First-principles data

| crystal | space group | system | functional | remark | result |
|---|---|---|---|---|---|
| monoclinic CsGaSe3 | Cc, monoclinic | - | PET-OMAD-S (machine-learned potential) | - | E_f -0.8 eV per atom |
| tetragonal Sc4BSb2 | I4/mmm, tetragonal | -2% (100) biaxial strain | SevenNet-0 (machine-learned potential) | - | average volume per atom 21 Å3/atom |
| NaAg2AlF6 | Fm-3m | - | DFT-HSE06 | - | calculated band gap Eg 4.4 eV |
| ZrTeBrI | R3m | - | rev-vdW-DF2 | - | average volume per atom 33 Å3/atom |
| Li14P2N6O3 | P-3 | -1.2% biaxial strain in the (0001) plane | TPSS | - | directional harmonic mean hole mass ⟨1/mh*⟩⁻¹ 2.223 m_0 |
| PtPd2Au | P4/mmm | - | DFT (LDA) | - | average volume per atom 15 Å3/atom |
| hexagonal Ti4AuAsP2 | P-6m2, hexagonal | - | DFT-r2SCAN | - | density of states within about 0.2 eV of the Fermi energy 0.805 states/eV per atom |
| KNaLiAg3P2 | R3m | on the lattice of KNaLiAu3P2 | DFT-PBEsol | doubtful | reflectance at 589 nm 39.50 %; extinction coefficient at 589 nm 1.838 |
| trigonal BaSn2Te3 | P-3m1, trigonal | - | HLE17 | - | CBM effective mass 0.35 m_0 |
| triclinic C16H15 | P-1, triclinic | - | optB88-vdW | doubtful: it includes the strain energy of another functional's geometry | E_f -0.1 eV per atom |
| cubic Ca2Pd6B | Fm-3m, cubic | - | HSE03 | - | density of states within about 0.2 eV of the Fermi energy 0.165 states/eV per atom |
| B2PN | I-42d | - | WC | - | directional harmonic mean hole mass ⟨1/mh*⟩⁻¹ 0.755 m_0 |
| Np2Pt2In | P4/mbm | - | DFT-PBEsol | not the ground state | average volume per atom 21 Å3/atom |
| orthorhombic ordered W0.25Mo0.75S0.5Te1.5 | Imm2, orthorhombic | +1.5% (010) biaxial strain, out-of-plane dimension fixed | rev-vdW-DF2 | - | calculated band gap Eg 0.4 eV |
| Co5Ge3 | Cmmm | - | DFT-PBEsol | - | unit-cell parameter a 6.487 Å; unit-cell parameter b 7.518 Å; lattice parameter c 3.696 Å; ρ 9.445 g cm⁻³; mean distance to the closest neighbouring atom 2.393 Å; minimum first-shell distance around Co 2.308 Å |
| tetragonal Zr2MnZn | P4/mmm, tetragonal | at a pressure of 2.5 GPa | DFT-HSE06 | - | density of states within about 0.2 eV of the Fermi energy 0.615 states/eV per atom; average Fermi velocity 3.656 10⁵ m/s |
| VNiSi | P63/mmc | - | SevenNet-l3i5 (machine-learned potential) | - | Debye characteristic temperature from elastic data 544.3 K |
| orthorhombic ordered Ga0.5Al0.5P0.5As0.5 | Pmm2, orthorhombic | +0.75% (100) biaxial strain | GFN1-xTB (tight binding) | - | E_strain 1.001 meV/atom; mean in-plane stress σ∥ (positive = tensile) 0.942 GPa |
| monoclinic Al2Ga3N3As2 | C2, monoclinic | - | HSE12 | - | calculated direct gap Eg,dir 2.414 eV |
| trigonal LaHBrI | P3m1, trigonal | in the LuHBrI lattice | HSE06+D3(BJ) | - | calculated direct gap Eg,dir 3.484 eV |
| KrF2 | Fm-3m | - | PET-MAD-S 1.6 (machine-learned potential) | doubtful: it includes the strain energy of another functional's geometry | energy difference ΔE with respect to the P42/mnm phase 768.6 meV/atom |
| CsCuZnSe2 | Cmme | - | DFT-HSE06 | - | average volume per atom 28 Å3/atom |
| Sc3S4 | Cmmm | - | DFT-r2SCAN | - | K0 77 GPa |
| Al5CuSe6S2 | R3m | - | DFT-HSE06 | - | calculated band gap Eg 1.8 eV |